1. CuAl2-type AgIn₂: r2SCAN bulk modulus 61 GPa
2. (NO2)8Ag(PF6)7F6 (Cmmm): r2SCAN r2SCAN electronic dielectric constant 1.98
3. AuSb₁₆F₄₇ (Cm, No. 8), (100) facet: r2SCAN+rVV10 surface energy γ 0.3 J m⁻²
4. HfP₂ (hafnium diphosphide) (Pnma, No. 62): r2SCAN magnetic moment 0.0 Bohr magnetons per atom
5. calcite-type aluminum orthoborate: r2SCANh formation energy per atom -3.0 eV per atom
6. TiMo2Ga2B4 (Immm): r2SCAN bulk modulus 235 GPa
7. CuNb₃O₈ (P2₁/c, No. 14), neutral point defect V_O: r2SCAN change in total supercell magnetisation on introducing a vacancy 0.00 μB
8. La₂ZnO₄ (I4/mmm, No. 139), (001) facet: r2SCAN surface energy γ 0.9 J m⁻²
9. RuIrSiP (P2₁/c, No. 14), (001) facet: r2SCAN electron work function 4.9 eV
10. CsRbAg₂PdTe₃ (P2₁/m, No. 11), (001) facet: RPBE RPBE E_ads(O₂, molecular) -0.23 eV
11. pyrite-type nickel diarsenide, (111) facet, no spin: LDA surface energy γ 1.3 J m⁻²
12. Sc2Nb2F13 (P-1), (010) surface: r2SCAN surface energy γ 0.7 J m⁻²
13. LiThCu₄ (Cmmm, No. 65), (100) facet: r2SCAN (remark: perhaps lowered by a distortion) surface energy γ 1.3 J m⁻²
14. HfTi2O6 (Fddd), compare: mixture: RPBE against the same mixture relaxed again energy above the competing-phase mixture (RPBE) -20 meV/atom
15. BaScPt₃ (P3̄m1, No. 164): r2SCAN+rVV10 bulk modulus 105 GPa
16. K₅Sc₆Zr₁₂O₁₂N₁₂ (C2/m, No. 12): r2SCAN magnetic moment 0.0 Bohr magnetons per atom